First-principles data

Q: What does a collision-limit estimate on PBE0-D3(BJ) give for the gas-phase reaction TeH(NMe2) → TeH + NMe2 (remark: not checked against measurements; spin-orbit coupling is treated only roughly)?
A: The log₁₀ of the upper-bound high-pressure-limit rate coefficient in s⁻¹ at 200 °C is 0.6, the log₁₀ of the upper-bound high-pressure-limit rate coefficient in s⁻¹ at 300 °C is 3.6 and the log₁₀ of the upper-bound high-pressure-limit rate coefficient in s⁻¹ at 400 °C is 5.7.

Q: What does r2SCAN give for an As_{O} center in monoclinic ZrO2 in P2_1/c, monoclinic (charge -1, on the O site with 3 Zr at 2.05 to 2.16 Å, atom: As with 5 Zr at 2.46 to 3.08 Å and 8 O at 2.75 to 3.11 Å, part of the defect)?
A: The ground-state Bader charge of As is -1.19 e.

Task: estimate the rev-vdW-DF2//r2SCAN+rVV10 result for the etch step *Hf + *OH + HBr(g) → *Hf-Br + H2O(g) (HBr turning OH into H2O; once the site has reacted with 1 HBr) on bare monoclinic HfO2(-111) (1.31 nm² cell) (remark: not checked against measurements).
Answer: reactant adsorption energy before reaction (negative means binding) -0.42 eV and reaction energy before product desorption, relative to the separated reactants -0.72 eV

Task: estimate the scalar-relativistic Hartree-Fock result for an isolated neutral Mg–Mn atom pair (lowest electronic state found, unrestricted calculation) (remark: unlike r2SCAN's).
Answer: net number of unpaired electrons at 0.3 Å 3, net number of unpaired electrons at 0.35 Å 3, net number of unpaired electrons at 0.9 Å 3, net number of unpaired electrons at 1 Å 3, net number of unpaired electrons at 1.1 Å 3 and net number of unpaired electrons at 1.2 Å 5

Task: estimate the RPBE//rev-vdW-DF2 result for Si2H6 on Si-terminated tetragonal MoSi2(112) with 19.4 preadsorbed Mo atoms per nm² (simulation cell of 1.24 nm² in the surface plane) (remark: the same calculation in rev-vdW-DF2 missed its lab check on clean surfaces; the surface itself rearranges; the layer rearranges into a lower form than its reference; an adsorbed state may be short-lived; it may split as it lands; it binds differently on the clean surface).
Answer: weakening of adsorption relative to the clean surface (positive if weaker) -2.91 eV

Task: estimate the r2SCAN+rVV10 result for wurtzite-type Al0.75Sc0.25N with zinc substituted on 2.08% and silicon on 2.08% of the cation sites (fully relaxed, single Al34Sc12SiZnN48 SQS, single domain) (remark: this method missed its lab check).
Answer: piezoelectric coefficient d33 13.6 pm/V, piezoelectric coefficient d31 -5.1 pm/V, piezoelectric coefficient d15 -2.8 pm/V and d33,f of a substrate-clamped film along the c axis 8.40 pm/V

Task: estimate the r2SCAN+rVV10 result for the band of the Al-N stretch of NH2 bonded to Al (mixed with the motion of the slab's own bonds; the lower in wavenumber of 2 such; 2 modes per cell) at the reacting site before the step N-H* + MoO2Cl2 → N-MoO2Cl* + HCl on AlN(10-10) with all Al on-top sites singly occupied by NH2 and all N on-top sites by H (lateral cell size 0.9 nm²).
Answer: harmonic wavenumber of the lowest mode in the band 710 cm-1 and harmonic vibrational frequency of the band's highest mode 715 cm-1

Q: What does scalar-relativistic PBE0 give for an isolated neutral Ne–Cu atom pair (lowest potential curve found, separated-atom asymptote set to zero) (remark: not checked against measurements)?
A: The interatomic potential at 1 Å is 43.46 eV, the interatomic potential at 1.1 Å is 26.04 eV, the interatomic potential at 1.2 Å is 15.65 eV, the interatomic potential at 1.3 Å is 9.505 eV, the interatomic potential at 1.4 Å is 5.879 eV and the interatomic potential at 1.5 Å is 3.726 eV.

Task: estimate the RPBE + transition-state theory with r2SCAN vibrations result for NiSi in Pnma, orthorhombic (Ni-rich by 0.2 at.%) (remark: the same calculation in r2SCAN missed its lab check on diffusion in compounds; a lower path may exist).
Answer: local Arrhenius slope at 300 °C, as an activation energy, of the net-transport (not tracer) diffusivity of Si in the a direction 1.91 eV, log₁₀ of the a-axis Si diffusivity for net mass transport (not the tracer diffusivity) in cm²/s at 100 °C -28.0, log₁₀ of the a-axis Si diffusivity for net mass transport (not the tracer diffusivity) in cm²/s at 300 °C -19.0 and log₁₀ of the a-axis Si diffusivity for net mass transport (not the tracer diffusivity) in cm²/s at 400 °C -16.6

Q: What does LAK on r2SCAN geometries give for an O atom (bonded to 2 In, 1 Ga and 1 Zn; 2.41 Å from the defect) at an O vacancy (charge +2; the missing O was bonded to 1 In, 1 Ga and 1 Zn; nearest metals Ga at 2.1 Å, Zn at 2.1 Å, In at 2.3 Å, In at 3.7 Å and In at 3.8 Å) in amorphous multicomponent oxide with In, Ga and Zn cations in a mole ratio of 2:1:1 (remark: such values missed their lab check; a learned potential made the glass)?
A: The ¹⁷O quadrupolar coupling constant C_Q is -3.37 MHz.

Q: What does HSE06 give for Si dangling-bond defect of the Si_2O≡Si type near the interface of HfSiO4 on Si(001) (distance from interface 2 0.6 Å, within Si, underside (001) face adjoining HfSiO4) (remark: one site in one model)?
A: The total spin magnetic moment (q = 0) is 1 Bohr magnetons, the d_min of the Si atom (bond to O, q = 0) is 1.652 angstrom, the q_IAO(Si), charge state 0 is 0.51 e and the Hirshfeld spin moment of the Si atom carrying the most spin, charge state 0 is 0.55 Bohr magnetons.

Task: estimate the CCSD(T)//ωB97X-D3(BJ) result for the gas-phase proton-transfer reaction SiH2Cl2 + HCOOH → SiH2ClOCHO + HCl (remark: the same calculation in ωB97M-V missed its lab check on activation energies).
Answer: enthalpy of the singlet transition state relative to the separated reactants at 298 K 68.0 kJ/mol